First-principles data

the RPA on a reaction (on r2SCAN's orbitals) run on sodium nickel hydride (Na₂NiH₅) [#123] finished: energy cost of H₂ loss within the random-phase approximation (RPA) = -0.06 eV per molecule
the RPA on a reaction (on r2SCAN's orbitals) run on Na₂H₅B [#160], reaction: release_H2 finished: energy cost of H₂ loss within the random-phase approximation (RPA) = 0.55 eV per molecule
the RPA on a reaction (on r2SCAN's orbitals) run on strontium platinum hydride (Sr₂PtH₆) [#139], reaction: release_H2 finished: energy cost of H₂ loss within the random-phase approximation (RPA) = 0.15 eV per molecule
the RPA on a reaction (on r2SCAN's orbitals) run on strontium magnesium hydride (SrMg₂H₆) [#123] finished: energy cost of H₂ loss within the random-phase approximation (RPA) = 0.88 eV per molecule
the RPA on a reaction (on r2SCAN's orbitals) run on LiMgAlH6 [P321] finished: energy cost of H₂ loss within the random-phase approximation (RPA) = 0.40 eV per molecule